DFT results

[r²SCAN+rVV10] amorphous (HfO2)0.6(ZrO2)0.289(Al2O3)0.083(La2O3)0.028 (remark: a learned potential made the glass): ρ = 7.458 g/cc, E = 144 GPa, mean cation coordination number = 6.17, average bond distance = 2.101 Å, formation energy = -3.64 eV/atom
[r2SCAN meta-GGA] amorphous (SiO2)0.776(Al2O3)0.093(SrO)0.131 (remark: a learned potential made the glass): static relative permittivity = 5.62
[r²SCAN+rVV10] amorphous Ga18Ge50Se32 (at.%) (remark: a learned potential made the glass): ρ = 5.000 g/cc, E = 59.3 GPa, average atomic coordination = 3.54, average bond distance = 2.469 Å, formation energy = -0.145 eV/atom
[r²SCAN+rVV10] amorphous (SiO2)0.663(SrO)0.301(Al2O3)0.036 (remark: a learned potential made the glass): ρ = 3.058 g/cc, E = 64.0 GPa, mean cation coordination number = 4.83, average bond distance = 2.036 Å, formation energy = -3.13 eV/atom
[r²SCAN+rVV10] amorphous As31Te31Se38 (at.%) (remark: a learned potential made the glass): ρ = 4.980 g/cc, E = 17.2 GPa, average atomic coordination = 2.36, average bond distance = 2.547 Å, formation energy = 0.0283 eV/atom
[r2SCAN meta-GGA] amorphous Ni47Fe33B20 (at.%) (remark: a learned potential made the glass): ρ = 7.906 g/cc, average atomic coordination = 11.9, average bond distance = 2.420 Å, formation energy = -0.0289 eV/atom
[r2SCAN meta-GGA] amorphous Hf0.8Zr0.2O0.8N0.8 (remark: a learned potential made the glass): static relative permittivity = 26.3
[r2SCAN meta-GGA] amorphous Al0.61Mg0.23Sr0.16O0.56N0.497 (remark: a learned potential made the glass): static relative permittivity = 11.1
[r²SCAN with HSE06's shift] amorphous (In2O3)0.331(SnO2)0.406(Ga2O3)0.173(SiO2)0.09 (remark: a learned potential made the glass): optical constant n at 633 nm = 2.015
[r2SCAN meta-GGA] amorphous Si93Zr7 oxynitride with 76% N (remark: a learned potential made the glass): static relative permittivity = 8.45
[r²SCAN+rVV10] amorphous (Al2O3)0.482(La2O3)0.173(Y2O3)0.164(HfO2)0.182 (remark: a learned potential made the glass): ρ = 5.019 g/cc, E = 115 GPa, mean cation coordination number = 5.49, average bond distance = 2.121 Å, formation energy = -3.51 eV/atom
[r²SCAN with HSE06's shift] amorphous Ge29Se48Te23 (remark: a learned potential made the glass): optical constant n at 1550 nm = 2.904
[r²SCAN+rVV10] amorphous (Ta2O5)0.87(Al2O3)0.13 (remark: a learned potential made the glass): ρ = 7.095 g/cc, E = 88.3 GPa, mean cation coordination number = 5.37, average bond distance = 1.937 Å, formation energy = -3.03 eV/atom
[r²SCAN+rVV10] amorphous (SnO2)0.551(Al2O3)0.124(WO3)0.213(ZnO)0.112 (remark: a learned potential made the glass): ρ = 6.021 g/cc, E = 110 GPa, mean cation coordination number = 5.33, average bond distance = 1.969 Å, formation energy = -2.12 eV/atom
[r²SCAN+rVV10] amorphous Si58B42 oxide (remark: a learned potential made the glass): ρ = 2.081 g/cc, E = 43.6 GPa, mean cation coordination number = 3.58, average bond distance = 1.530 Å, formation energy = -2.80 eV/atom
[r2SCAN meta-GGA] amorphous Sn65Al30In5 oxide (remark: a learned potential made the glass): static relative permittivity = 13.8
[r²SCAN with HSE06's shift] amorphous Zr58Hf42 oxide (remark: a learned potential made the glass): computed band gap energy by the Tauc method = 5.14 eV, optical constant n at 633 nm = 2.170
[r²SCAN+rVV10] amorphous In6As34Se60 (at.%) (remark: a learned potential made the glass): ρ = 4.562 g/cc, E = 16.6 GPa, average atomic coordination = 2.61, average bond distance = 2.487 Å, formation energy = -0.106 eV/atom
[r2SCAN meta-GGA] amorphous (SiO2)0.63(MgO)0.37 (remark: a learned potential made the glass): static relative permittivity = 5.92
[r²SCAN+rVV10] amorphous Zn41Si30In29 oxide (remark: a learned potential made the glass): ρ = 4.937 g/cc, E = 92.2 GPa, mean cation coordination number = 4.58, average bond distance = 1.958 Å, formation energy = -2.13 eV/atom
[r²SCAN+rVV10] amorphous Ge47S33Te20 (remark: a learned potential made the glass): ρ = 4.354 g/cc, E = 28.5 GPa, average atomic coordination = 2.90, average bond distance = 2.471 Å, formation energy = -0.0922 eV/atom
[r²SCAN+rVV10] amorphous As31Ag11S58 (remark: a learned potential made the glass): ρ = 3.723 g/cc, E = 23.5 GPa, average atomic coordination = 2.80, average bond distance = 2.371 Å, formation energy = -0.0551 eV/atom
[r2SCAN meta-GGA] amorphous Zr64La16Al12Si8 oxynitride with 45% N (remark: a learned potential made the glass): static relative permittivity = 24.3
[r2SCAN meta-GGA] amorphous (HfO2)0.785(Al2O3)0.105(ZrO2)0.11 (remark: a learned potential made the glass): static relative permittivity = 17.9
[r²SCAN with HSE06's shift] amorphous B0.41Al0.33Si0.26O1.087N0.362 (remark: a learned potential made the glass): computed band gap energy by the Tauc method = 5.57 eV, optical constant n at 633 nm = 1.632
[r2SCAN meta-GGA] amorphous In47Zn31Ga22 oxide (remark: a learned potential made the glass): static relative permittivity = 13.6
[r²SCAN+rVV10] amorphous H46C39B15 at 2.179 g/cm³ (remark: a learned potential made the glass): E = 257 GPa, average atomic coordination = 4.03, average bond distance = 1.559 Å, formation energy = 0.216 eV/atom, hydrostatic pressure P = 26 GPa
[r²SCAN with HSE06's shift] amorphous Ge37S63 (at.%) (remark: a learned potential made the glass): optical constant n at 1550 nm = 2.244
[r²SCAN+rVV10] amorphous Ti58Ta42 oxide (remark: a learned potential made the glass): ρ = 5.849 g/cc, E = 106 GPa, mean cation coordination number = 5.73, average bond distance = 1.956 Å, formation energy = -3.17 eV/atom
[r²SCAN with HSE06's shift] amorphous P11Se89 (at.%) (remark: a learned potential made the glass; this method failed a lab check: Tauc gap, between like materials): computed band gap energy by the Tauc method = 1.55 eV
[r2SCAN meta-GGA] amorphous (Nb2O5)0.305(ZrO2)0.582(Al2O3)0.064(Ta2O5)0.05 (remark: a learned potential made the glass): static relative permittivity = 20.9
[r²SCAN+rVV10] amorphous (ZrO2)0.844(Y2O3)0.156 (remark: a learned potential made the glass): ρ = 5.363 g/cc, E = 131 GPa, mean cation coordination number = 6.55, average bond distance = 2.181 Å, formation energy = -3.72 eV/atom